Calculated properties

formula & space group & system & theory & result \\
\hline
Hf2ZrTiO8 & C222 & -0.8% uniaxial strain along [001] & DFT-r2SCAN & strain-induced change in total energy 0.402 meV/atom; uniaxial stress (tension positive) -1.102 GPa \\
Ti2NbVN4 & C2/m & +2.4% biaxial strain in the (001) plane & PET-MAD-S 1.6 (machine-learned potential) & strain-induced change in total energy 17.07 meV/atom; average in-plane stress (tensile positive) 11.39 GPa \\
delafossite LaCuO2 & R-3m & +1.5% biaxial strain in the (0001) plane & DFT-r2SCAN & strain-induced change in total energy 4.259 meV/atom; average in-plane stress (tensile positive) 2.473 GPa \\
Sr2HfTiO6 & P4/mmm & -1% uniaxial strain along [100] & DFT-PBEsol & strain-induced change in total energy 1.108 meV/atom; uniaxial stress (tension positive) -2.645 GPa \\
CaCdSn & P-62m & +3.38% shear strain between [11-20] and [1-100] & DFT (LDA) & strain-induced change in total energy 2.323 meV/atom; shearing stress (τ) 0.964 GPa \\
TaNb3P4 & C2 & -2% uniaxial strain along [100] & DFT (LDA) & strain-induced change in total energy 7.744 meV/atom; uniaxial stress (tension positive) -8.305 GPa \\
wurtzite ZnTe & P63mc & +3% biaxial strain in the (0001) plane, other dimensions held & PET-MAD-S 1.6 (machine-learned potential) & strain-induced change in total energy 17.01 meV/atom; average in-plane stress (tensile positive) 2.975 GPa \\
rhombohedral Sb & R-3m & +2% biaxial strain in the (0001) plane & DFT-PBEsol & strain-induced change in total energy 7.316 meV/atom; average in-plane stress (tensile positive) 1.920 GPa \\
Ge9Si & I-4m2 & +2.4% biaxial strain in the (001) plane & GFN1-xTB (tight binding) & strain-induced change in total energy 8.751 meV/atom; average in-plane stress (tensile positive) 2.341 GPa \\
rhombohedral Bi2Se3 & R-3m & +1.6% biaxial strain in the (0001) plane & PBE+D3(BJ) & strain-induced change in total energy 3.577 meV/atom; average in-plane stress (tensile positive) 1.260 GPa \\
CsGaS2-mC16 & - & +2.4% biaxial strain in the (001) plane, other dimensions held & PET-OMAD-S (machine-learned potential) & strain-induced change in total energy 2.913 meV/atom; average in-plane stress (tensile positive) 0.595 GPa \\
SnPtSe4 & - & sheet, +1.2% biaxial strain in its plane & PET-OMat-S (machine-learned potential) & strain-induced change in total energy 2.974 meV/atom; average in-plane stress σ_2D (+ tensile, − compressive) 0.929 N/m \\
SiGe3 & P3m1 & +3% biaxial strain in the (0001) plane & CHGNet 0.3.0 (machine-learned potential) & strain-induced change in total energy 6.069 meV/atom; average in-plane stress (tensile positive) 1.375 GPa \\
Ge3Si5 & Cmm2 & -0.8% uniaxial strain along [010] & Tersoff (force field) & strain-induced change in total energy 0.582 meV/atom; uniaxial stress (tension positive) -1.112 GPa \\
Li3Ni3AgO8 & R-3m & +3% biaxial strain in the (0001) plane & SevenNet-l3i5 (machine-learned potential) & strain-induced change in total energy 10.10 meV/atom; average in-plane stress (tensile positive) 5.331 GPa \\
ScAg2 & I4/mmm & +1% uniaxial strain along [110] & PET-OMat-S (machine-learned potential) & strain-induced change in total energy 0.734 meV/atom; uniaxial stress (tension positive) 1.273 GPa \\
Sc5InN6 & Cmmm & +1% biaxial strain in the (100) plane & DFT-r2SCAN & strain-induced change in total energy 2.710 meV/atom; average in-plane stress (tensile positive) 3.974 GPa \\
LiInHf2O6 & R3 & +2% uniaxial strain along [0001], other dimensions held & MACE-MPA-0 (machine-learned potential) & strain-induced change in total energy 2.535 meV/atom; uniaxial stress (tension positive) 3.175 GPa \\
L12 Pd3Fe & - & -1.2% biaxial strain in the (001) plane & MEAM (force field) & strain-induced change in total energy 2.041 meV/atom; average in-plane stress (tensile positive) -1.968 GPa \\
B20 RhSn & - & +0.5% uniaxial strain along [110] & DFT-r2SCAN & strain-induced change in total energy 0.191 meV/atom; uniaxial stress (tension positive) 0.818 GPa \\
TaWC2 & C2/m & +4.5% shear strain between [001] and [010] & MACE-MPA-0 (machine-learned potential) & strain-induced change in total energy 10.10 meV/atom; shearing stress (τ) 3.969 GPa \\
AuSbV2O7 & C2 & +3% biaxial strain in the (001) plane, other dimensions held & DFT-PBEsol & strain-induced change in total energy 4.900 meV/atom; average in-plane stress (tensile positive) 2.016 GPa \\
Cu2BiSbS4 & P21/m & +2.4% uniaxial strain along [010], other dimensions held & DFT-PBE & strain-induced change in total energy 3.059 meV/atom; uniaxial stress (tension positive) 2.011 GPa \\
Ga4Al2P5Sb & Cm & +1.6% biaxial strain in the (010) plane, other dimensions held & GFN1-xTB (tight binding) & strain-induced change in total energy 5.681 meV/atom; average in-plane stress (tensile positive) 2.376 GPa \\